- orthorhombic bismuth niobate (Cmc21, #36), uniaxial strain ∥ [010]: +2.25%: DFT (PBEsol) E_strained − E_unstrained 2.028 meV/atom, stress along the uniaxial loading direction (positive for tension) 2.019 GPa
- monoclinic Hf2SnS4Se2 (Cm, #8): PET-OMAD-S+D3(BJ) (machine-learned potential) G_Hill 27.21 GPa, E_VRH 67.11 GPa, highest zone-center phonon frequency of the computed cell 320.9 cm^-1, E_mix (ref. Sn3S4Se2 and Hf3S4Se2, both Cm) 40.95 meV/atom, Poisson's ratio from the Hill-averaged bulk and shear moduli 0.233
- monoclinic PbCr2I6 (C2/m, #12): r²SCAN+rVV10 D_calc 5.447 g/cm³, average nearest-neighbor distance 2.840 Å, a 17.57 Å, lattice parameter b 4.307 Å, unit-cell edge length c 8.847 Å, ∠(a, c) of the conventional cell 102.4 deg
- orthorhombic Cd5MgS4Se2 (Pmm2, #25): r2SCAN meta-GGA average electronic part of the relative permittivity 5.409, orientationally averaged refractive index in the long-wavelength limit 2.326